Calculated properties

Task: estimate the r²SCAN result for kilchoanite (Ca3Si2O7).
Answer: formation enthalpy -3.31 eV/atom
In the lab, Ca3Si2O7 (P21/c) shows a formation enthalpy of -3928 kJ/mol (298 K).

Task: estimate the r²SCAN result for La2Ni2Si2C (C2/m).
Answer: formation enthalpy -0.58 eV/atom

Task: estimate the r²SCAN result for rhombohedral MgMnTi2O6 (R3).
Answer: formation enthalpy -3.05 eV/atom

Q: What does r²SCAN give for monoclinic SrLaMnNbO6 (Pc)?
A: The formation enthalpy is -3.10 eV/atom.

Task: estimate the r²SCAN result for triclinic Sc7HfW12O48 (P1).
Answer: formation enthalpy -2.77 eV/atom

Q: What does r²SCAN give for Y4GeSe3 (I4/mmm)?
A: The formation enthalpy is -1.88 eV/atom.

Task: estimate the r²SCAN result for cubic Fe31P (Fm-3m).
Answer: formation enthalpy -0.03 eV/atom

Q: What does HSE06+D3 give for rhombohedral Bi2SnSe4 (R-3m)?
A: The formation enthalpy is -0.43 eV/atom.